First-principles data

[DFT (r2SCAN)] PuMoC₂ in Pnma, (101) surface plane: r²SCAN adsorption energy of H = -0.52 eV, adsorption energy of OH calculated with the r²SCAN functional = -1.972 eV, difference in adsorption energy (H minus OH) at the r2SCAN level = 1.46 eV